First-principles data

When the hydrogen-indium pair (Hᵢ–In_Si) in silicon (Si) (charge 0) is calculated with r²SCAN (remark: such values missed their lab check; one k-point can split like atoms by about 0.3 eV; the frozen core may make Si's shifts 10 to 20% too large), the initial-state chemical shift of the silicon 2p binding energy for one atom 2.3 Å from the centre of the defect, referenced to the perfect lattice is 0.19 eV, the initial-state chemical shift of the silicon 2p binding energy for one atom 2.6 Å from the centre of the defect, referenced to the perfect lattice is -0.39 eV, the Si 2p ΔBE (initial state, defective minus perfect crystal, 2-atom average at 2.9 Å from the defect center) is -0.36 eV, the Si 2p ΔBE (initial state, defective minus perfect crystal, 2-atom average at 3.6 Å from the defect center) is 0.03 eV, the silicon 2p initial-state core-level shift (CLS) in binding energy with respect to the pristine crystal, for the one atom with the lower value among 2 inequivalent types 3.7 Å from the center of the defect is -0.03 eV and the initial-state chemical shift of the silicon 2p binding energy, referenced to the perfect lattice, for the atom with the higher value of 2 distinct kinds lying 3.7 Å from the centre of the defect is 0.14 eV.